Computed values

## Ge5HfN8 in I-4, #82
GGA-PBE results
CBM effective mass: 0.23 m₀

## InAlO3 in R3c, #161, (11-20) plane strained biaxially by +3%
GGA-PBEsol results
V/N: 10.7 Å3/atom

## Fe6CoPt in P4/mmm, #123
GGA-PBEsol results
V/N: 11.8 Å3/atom

## SbVSe4, two-dimensional structure, uniaxial strain of +1.6% in the sheet plane, transverse to the shortest primitive vector
LDA results
net magnetic moment μ: 0.00 μB/atom

## Sn3V2O8, two-dimensional structure, biaxial strain ε_∥ = +3.6%
revPBE results
CBM effective mass: 1.32 m₀

## GeSSe, sheet
HSE06 results
remark: doubtful
EA: 5.75 eV

## ordered Ga0.25Al0.75Se in I-42m, #121
MACE-MPA-0 (machine-learned potential) results
heat of formation: -0.36 eV per atom

## Na2Se in P63/mmc
GGA-PBE results
volumetric mass density: 2.925 g/cc
mean NN distance: 2.985 angstrom
unit-cell edge length a: 4.895 angstrom
c-axis lattice parameter: 6.837 angstrom
average nearest-neighbor distance at the 3-coordinate Se site: 2.826 angstrom
measured: Na2Se (Fm-3m): density 2.62 g/cm³ (298 K)